Simulation summary

With PBEsol ΔSCF on r2SCAN+rVV10 geometries, we obtain for a surface Ti atom (bonded to 5 N, and to O of the adsorbate; 0.2 Å above the adsorbate-free surface's top heavy atom) beside intact adsorbed butanal on bare TiN(100) (coverage 0.86 per nm²) (remark: its lab check passed, but had no case like this) a titanium 2p3/2 core-electron binding energy shift (ΔCEBE) from the same level in the substrate of 0.62 eV.

With PBEsol ΔSCF on r2SCAN+rVV10 geometries, we obtain for a surface Ti atom (bonded to 10 Si, and to Ru of the adsorbate; 2.1 Å below the adsorbate-free surface's top heavy atom) beside reacted RuO4 (split into O3Ru (on Si and Ti) and O (on Si and Ti)) on clean C54 TiSi2(001) surface (coverage 0.64 per nm²) (remark: its lab check passed, but had no case like this; the thin slab distorts; the surface is metastable, as it has a lower form; other products may be lower) a titanium 2p3/2 core-electron binding energy shift (ΔCEBE) from the same level in the substrate of 0.33 eV.